First-principles data

DFT-r2SCAN predicts that Co3Pd4 (space group C2/m) has a crystallographic density Dx of 10.57 g/cm³, a formation energy with respect to competing phases of 56 meV atom⁻¹, a cohesive energy of 4.33 eV per atom and a total density of states (TDOS) at EF of 0.68 per eV per atom.
DFT-r2SCAN predicts that cubic double perovskite IrYBa2O6 has a crystallographic density Dx of 7.42 g/cm³, a formation energy with respect to competing phases of -54 meV atom⁻¹, a cohesive energy of 5.87 eV per atom and a total density of states (TDOS) at EF of 0.30 per eV per atom.
DFT-r2SCAN predicts that Ga9Ag2Y3 (space group Immm) has a crystallographic density Dx of 6.97 g/cm³, a formation energy with respect to competing phases of 16 meV atom⁻¹, a cohesive energy of 3.61 eV per atom and a total density of states (TDOS) at EF of 0.41 per eV per atom.
DFT-r2SCAN predicts that SnPd2As (space group P21/c) has a crystallographic density Dx of 9.17 g/cm³, a formation energy with respect to competing phases of 47 meV atom⁻¹, a cohesive energy of 3.99 eV per atom and a total density of states (TDOS) at EF of 0.39 per eV per atom.
DFT-HSE06 predicts that Nb3N2 (space group Immm) has a crystallographic density Dx of 8.38 g/cm³ and a formation energy with respect to competing phases of 107 meV atom⁻¹.
r²SCAN+rVV10 predicts that CdIn2SiAs4 (space group I-42m) has a crystallographic density Dx of 5.38 g/cm³, a formation energy with respect to competing phases of 4 meV atom⁻¹ and a cohesive energy of 3.23 eV per atom.
DFT-r2SCAN predicts that MgInGaO4 (space group R3m) has a crystallographic density Dx of 5.58 g/cm³, a formation energy with respect to competing phases of 30 meV atom⁻¹ and a cohesive energy of 4.87 eV per atom.
DFT-r2SCAN predicts that RhSrP (space group P213) has a crystallographic density Dx of 5.79 g/cm³, a formation energy with respect to competing phases of -124 meV atom⁻¹, a cohesive energy of 4.70 eV per atom and a total density of states (TDOS) at EF of 0.22 per eV per atom.
r²SCAN+U gives MnCrO4 (space group Cmcm) a crystallographic density Dx of 3.74 g/cm³ and a formation energy with respect to competing phases of 68 meV atom⁻¹.
DFT-r2SCAN predicts that Ag2Au3Ga (space group C2/c) has a crystallographic density Dx of 13.98 g/cm³, a formation energy with respect to competing phases of 22 meV atom⁻¹, a cohesive energy of 3.24 eV per atom and a total density of states (TDOS) at EF of 0.28 per eV per atom.
r²SCAN+U gives MnTiO3 (space group Pnma) a crystallographic density Dx of 4.84 g/cm³ and a formation energy with respect to competing phases of 51 meV atom⁻¹. In the lab, MnTiO3 (pyrophanite, R-3) shows a density of 4.54 g/cm³ (specific gravity of mineral).
DFT-r2SCAN predicts that ZnPt3O6 (space group Cmmm) has a crystallographic density Dx of 11.04 g/cm³, a formation energy with respect to competing phases of -34 meV atom⁻¹ and a cohesive energy of 4.38 eV per atom.
r²SCAN+rVV10 gives Y2NaTe3 (space group Immm) a crystallographic density Dx of 5.44 g/cm³, a formation energy with respect to competing phases of 14 meV atom⁻¹, a cohesive energy of 4.45 eV per atom and a total density of states (TDOS) at EF of 0.35 per eV per atom.
r²SCAN+rVV10 gives NbSb3O8 (space group Pc) a crystallographic density Dx of 6.17 g/cm³, a formation energy with respect to competing phases of 5 meV atom⁻¹ and a cohesive energy of 5.08 eV per atom.
r²SCAN+rVV10 predicts that Cu2GaAlSe4 (space group I-4) has a crystallographic density Dx of 5.23 g/cm³, a formation energy with respect to competing phases of 1 meV atom⁻¹ and a cohesive energy of 3.87 eV per atom.
DFT-r2SCAN gives AlFe3Si2 (space group P-3m1) a crystallographic density Dx of 6.62 g/cm³, a formation energy with respect to competing phases of 7 meV atom⁻¹, a cohesive energy of 4.77 eV per atom and a total density of states (TDOS) at EF of 0.50 per eV per atom.